First-principles data

CaMgCu2Ge2 (space group P-3m1) was studied in DFT (r2SCAN), where its absolute value of the nuclear quadrupole coupling constant of magnesium equals 2.26 MHz, its max. NQR freq. (Mg) equals 0.679 MHz, its electric field gradient V$_{zz}$ at Cu equals 3.72 ×10²¹ V/m², its copper electric field gradient (EFG) asymmetry parameter equals 0.00, its absolute value of the nuclear quadrupole coupling constant of copper equals 19.8 MHz and its max. NQR freq. (Cu) equals 9.90 MHz.
CaNi$_2$Ga (space group R-3m) was studied in DFT (r2SCAN), where its absolute value of the nuclear quadrupole coupling constant of nickel equals 14.1 MHz, its max. NQR freq. (Ni) equals 7.05 MHz, its electric field gradient V$_{zz}$ at Ga equals 13.3 ×10²¹ V/m², its gallium electric field gradient (EFG) asymmetry parameter equals 0.00, its absolute value of the nuclear quadrupole coupling constant of gallium equals 54.8 MHz and its max. NQR freq. (Ga) equals 27.4 MHz.
Within DFT (r2SCAN), Sc$_3$IrZn$_3$Ge$_2$ (space group P-62m) is found to have an absolute value of the nuclear quadrupole coupling constant of zinc of 11.2 MHz, a max. NQR freq. (Zn) of 3.08 MHz, an electric field gradient V$_{zz}$ at Ge of -6.85 ×10²¹ V/m², a germanium electric field gradient (EFG) asymmetry parameter of 0.00, an absolute value of the nuclear quadrupole coupling constant of germanium of 32.5 MHz and a max. NQR freq. (Ge) of 5.41 MHz.
Within r2SCAN+rVV10, K3Ce3TiSe8 (space group R-3m) is found to have an absolute value of the nuclear quadrupole coupling constant of titanium of 2.17 MHz and a max. NQR freq. (Ti) of 0.465 MHz.
TiNi$_9$Zn$_2$ (space group P4/mmm) was studied in DFT (r2SCAN), where its absolute value of the nuclear quadrupole coupling constant of zinc equals 0.568 MHz and its max. NQR freq. (Zn) equals 0.170 MHz.
Within DFT (r2SCAN), K$_4$Ge$_2$O[B$_4$O$_8$(OH)]$_2$ (space group C2/c) is found to have an absolute value of the nuclear quadrupole coupling constant of hydrogen of 0.256 MHz and a max. NQR freq. (H) of 0.196 MHz.
Within DFT (r2SCAN), SrCo$_4$Si$_6$ (space group I-42m) is found to have an absolute value of the nuclear quadrupole coupling constant of cobalt of 40.7 MHz and a max. NQR freq. (Co) of 7.91 MHz.
SrLaAlS$_4$ (space group P2$_1$/m) was studied in DFT (r2SCAN), where its absolute value of the nuclear quadrupole coupling constant of lanthanum equals 51.9 MHz, its max. NQR freq. (La) equals 10.0 MHz, its electric field gradient V$_{zz}$ at Al equals -0.72 ×10²¹ V/m², its aluminum electric field gradient (EFG) asymmetry parameter equals 0.39, its absolute value of the nuclear quadrupole coupling constant of aluminum equals 2.55 MHz and its max. NQR freq. (Al) equals 0.742 MHz.
CsCmS$_2$ (space group R-3m) was studied in r2SCAN+rVV10, where its absolute value of the nuclear quadrupole coupling constant of sulfur equals 0.281 MHz and its max. NQR freq. (S) equals 0.141 MHz.
Within DFT (r2SCAN), CsKRe$_2$O$_8$ (space group R-3m) is found to have an absolute value of the nuclear quadrupole coupling constant of potassium of 4.59 MHz, a max. NQR freq. (K) of 2.30 MHz, an electric field gradient V$_{zz}$ at Re of 1.02 ×10²¹ V/m², a rhenium electric field gradient (EFG) asymmetry parameter of 0.01, an absolute value of the nuclear quadrupole coupling constant of rhenium of 47.9 MHz and a max. NQR freq. (Re) of 14.4 MHz.
Within DFT (r2SCAN), Nb$_3$Co$_6$Si$_2$ (space group Im-3m) is found to have an absolute value of the nuclear quadrupole coupling constant of cobalt of 14.5 MHz, a max. NQR freq. (Co) of 3.00 MHz, an electric field gradient V$_{zz}$ at Si of 3.17 ×10²¹ V/m² and a silicon electric field gradient (EFG) asymmetry parameter of 0.00.
CuSbTe (space group Pnma) was studied in r2SCAN+rVV10, where its absolute value of the nuclear quadrupole coupling constant of antimony equals 274 MHz, its max. NQR freq. (Sb) equals 79.6 MHz, its electric field gradient V$_{zz}$ at Te equals 46.8 ×10²¹ V/m² and its tellurium electric field gradient (EFG) asymmetry parameter equals 0.12.
RbGeIBr$_2$ (space group P2$_1$/m) was studied in r2SCAN+rVV10, where its absolute value of the nuclear quadrupole coupling constant of germanium equals 36.6 MHz, its max. NQR freq. (Ge) equals 6.10 MHz, its electric field gradient V$_{zz}$ at I equals 48.9 ×10²¹ V/m², its iodine electric field gradient (EFG) asymmetry parameter equals 0.08, its absolute value of the nuclear quadrupole coupling constant of iodine equals 813 MHz and its max. NQR freq. (I) equals 244 MHz.
BaCa2Ag4 (space group Immm) was studied in DFT (r2SCAN), where its absolute value of the nuclear quadrupole coupling constant of calcium equals 0.395 MHz and its max. NQR freq. (Ca) equals 0.085 MHz.
Within DFT (r2SCAN), MgRuSb (space group P4/nmm) is found to have an absolute value of the nuclear quadrupole coupling constant of ruthenium of 8.74 MHz, a max. NQR freq. (Ru) of 2.62 MHz, an electric field gradient V$_{zz}$ at Sb of -14.6 ×10²¹ V/m², an antimony electric field gradient (EFG) asymmetry parameter of 0.00, an absolute value of the nuclear quadrupole coupling constant of antimony of 191 MHz and a max. NQR freq. (Sb) of 57.4 MHz.
ZrNbTe$_4$ (space group C2/m) was studied in r2SCAN+rVV10, where its absolute value of the nuclear quadrupole coupling constant of niobium equals 49.9 MHz and its max. NQR freq. (Nb) equals 8.22 MHz.